Calculated properties

Crystal  System  Theory  Largest single-atom E_kin excluding the struck atom, following a recoil of 42.8 eV [eV]  Largest single-atom E_kin excluding the struck atom, following a recoil of 51.4 eV [eV]  Largest single-atom E_kin excluding the struck atom, following a recoil of 61.6 eV [eV]  Largest single-atom E_kin excluding the struck atom, following a recoil of 74 eV [eV]  Largest single-atom E_kin excluding the struck atom, following a recoil of 81 eV [eV]  Largest single-atom E_kin excluding the struck atom, following a recoil of 88.7 eV [eV]
B1 N1  primary N recoil, hexagonal BN structure, bonded to 3 B, 192-atom cell at 0 K, at r2SCAN+rVV10's lattice, kicked about 3° off [-1010], 3° from pointing at a bonded neighbour, on a line that passes 0.1 Å from the B atom 1.4 Å ahead  r2SCAN molecular dynamics  28.8  35.8  44.4  54.9  61.0  67.6